DFT results

- (111)-oriented TiN terminated by a full monolayer of NH instead of the next plane of nitrogen, reaction N-H* + MoF6 → N-MoF5* + HF, A = 0.93 nm², P = 10 Pa: transition-state theory on optB88-vdW//r2SCAN+rVV10 (remark: r2SCAN+rVV10 missed its lab check on sticking probabilities; crowded by its periodic images; the adsorbed molecule is an ion) log10 of the net turnover frequency in s⁻¹ at 150 °C, neglecting competing reactions -9.4, log10 of the net turnover frequency in s⁻¹ at 250 °C, neglecting competing reactions -5.6, log10 of the net turnover frequency in s⁻¹ at 350 °C, neglecting competing reactions -2.9, log10 of the net turnover frequency in s⁻¹ at 450 °C, neglecting competing reactions -1.1
- amorphous HfO₂ with 6.7 OH/nm², reaction Hf(NMe2)4 → HfC8H24N4(H)* (in which the surface's O-H bond parts, with what it took from the surface in brackets; Hf(NMe2)4 = tetrakis(dimethylamido)hafnium) at a full inhibitor layer of p-toluidine (bound by toluidine + OH* → C7H8N* + H2O; 4.2 per nm²), A = 1.19 nm², P = 10 Pa: transition-state theory on HSE06-D3(BJ)//r2SCAN+rVV10 (remark: not checked against measurements; a higher saddle may lie on the way; a product has no bond to the surface, and might desorb; one patch of a glass that a learned potential made; other bonds change too; the product can fall back, so it assumes a further step that takes 1 s; with estimated vibrations) log10 of the net turnover frequency in s⁻¹ at 150 °C, neglecting competing reactions -36.4, log10 of the net turnover frequency in s⁻¹ at 250 °C, neglecting competing reactions -30.5, log10 of the net turnover frequency in s⁻¹ at 350 °C, neglecting competing reactions -27.3
- bare W(110), reaction [C6H5N]H* + HfCl4 → [C6H5N]HfCl3* + HCl at a full inhibitor layer of aniline (bound by aniline → C6H6N* + ½ H2; 2.7 per nm²), less one molecule per cell,, 1.48 nm² cell, gas at 10 Pa: transition-state theory on rev-vdW-DF2//r2SCAN+rVV10 (remark: not checked against measurements; from a constrained structure, not a true saddle; with estimated vibrations) log10 of the net turnover frequency in s⁻¹ at 150 °C, neglecting competing reactions -0.5, log10 of the net turnover frequency in s⁻¹ at 250 °C, neglecting competing reactions 2.3, log10 of the net turnover frequency in s⁻¹ at 350 °C, neglecting competing reactions 3.8
- (101)-oriented α-cristobalite SiO₂ capped with 4.9 NH₂ per nm² of surface, reaction N-H* + Hf(MeCp)2Me(OMe) → N-Hf(MeCp)2(OMe)* + CH4 (Hf(MeCp)2Me(OMe) = methoxo(methyl)bis(methylcyclopentadienyl)hafnium), A = 1.63 nm², P = 10 Pa: transition-state theory on HSE06-D3(BJ)//r2SCAN+rVV10 (remark: r2SCAN+rVV10 missed its lab check on sticking probabilities; the slab has a lower form; the surface is metastable, as it has a lower form; with estimated vibrations) log10 of the net turnover frequency in s⁻¹ at 150 °C, neglecting competing reactions -8.9, log10 of the net turnover frequency in s⁻¹ at 250 °C, neglecting competing reactions -8.1, log10 of the net turnover frequency in s⁻¹ at 350 °C, neglecting competing reactions -7.5, log10 of the net turnover frequency in s⁻¹ at 450 °C, neglecting competing reactions -7.0